Simulation summary

Compound & Space group & Functional & Result & experimental value \\
\hline
Al$_{7}$BiGd$_{8}$O$_{24}$ & #2 & r2SCAN & density 7.61 g/cm³; energy above competing phases 99 meV/atom; cohesive energy 6.54 eV/atom & - \\
ZnCa$_{4}$O$_{5}$ & #79 & r²SCAN+rVV10 & density 3.94 g/cm³; energy above competing phases 58 meV/atom; cohesive energy 5.38 eV/atom & - \\
B2 CoHf & - & r2SCAN & density 12.39 g/cm³; cohesive energy 5.96 eV/atom; states at Fermi level 0.378 per eV per atom & - \\
CaBe2Ge2 & P4/nmm & r2SCAN & density 4.27 g/cm³; energy above competing phases 28 meV/atom; cohesive energy 3.80 eV/atom; states at Fermi level 0.14 per eV per atom & density 4.21 g/cm³ (CaBe2Ge2 type, X-ray diffraction) \\
trigonal Mg$_{3}$As$_{2}$ & - & r2SCAN & density 3.49 g/cm³; energy above competing phases 31 meV/atom; cohesive energy 2.94 eV/atom & Mg3As2 (cubic, Ia-3): density 3.148 g/cm³ (298 K) \\
PdNi$_{2}$P & #63 & r2SCAN & density 8.94 g/cm³; energy above competing phases -25 meV/atom; cohesive energy 4.68 eV/atom; states at Fermi level 0.41 per eV per atom & - \\
CoCd4In7Sn4As16 & I-4 & r²SCAN+rVV10 & density 5.66 g/cm³; energy above competing phases 47 meV/atom; cohesive energy 3.08 eV/atom; states at Fermi level 0.14 per eV per atom & - \\
ZnAu$_{7}$ & #225 & r²SCAN+rVV10 & density 17.77 g/cm³; energy above competing phases 21 meV/atom; cohesive energy 3.60 eV/atom; states at Fermi level 0.30 per eV per atom & - \\
PbPt$_{3}$P & #129 & r2SCAN & density 15.05 g/cm³; energy above competing phases 65 meV/atom; cohesive energy 4.99 eV/atom; states at Fermi level 0.69 per eV per atom & - \\
GeSe$_{3}$ & #11 & r²SCAN+rVV10 & density 5.05 g/cm³; energy above competing phases 196 meV/atom; cohesive energy 3.07 eV/atom & GeSe3 (amorphous): density 4.355 g/cm³ (293 K) \\
AgIr$_{3}$La$_{6}$ & #11 & r²SCAN+rVV10 & density 8.49 g/cm³; energy above competing phases 18 meV/atom; cohesive energy 5.73 eV/atom; states at Fermi level 0.62 per eV per atom & - \\
NiYB$_{4}$ & #139 & r²SCAN+rVV10 & density 5.31 g/cm³; energy above competing phases -31 meV/atom; cohesive energy 6.38 eV/atom; states at Fermi level 0.28 per eV per atom & - \\